[hybrid DFT (HSE06)] wurtzite AlN [P63mc, No. 186], defect pair of a Hf atom occupying an Al lattice site and a Hf atom occupying an Al lattice site (Hf(Al)–Hf(Al)), charge +1, spin 1/2, about Cs symmetry, nucleus: N with 2 Al at 1.85 to 1.87 Å and 2 Hf at 2.05 Å, 2.05 Å from the atom with the most spin: smallest-magnitude principal value of the ¹⁴N hyperfine tensor = -1.71 MHz, principal component of A(¹⁴N) with the second-largest magnitude = -1.73 MHz, ¹⁴N hyperfine A-tensor eigenvalue with the largest absolute value = 5.91 MHz, core-polarization contribution to the ¹⁴N isotropic hyperfine coupling constant = -1.43 MHz